DFT results

Compound & Space group & System & Functional & Result \\
\hline
tetragonal Y$_2$ZrAs$_3$ & I4/mmm & (001) surface plane, 16.8 Å thin film & mBEEF & DOS near E$_F$ (about ±0.2 eV) 0.320 states/eV per atom \\
orthorhombic BaInP & Pnma & - & PBEsol & Debye temperature (elastic) 234.7 K \\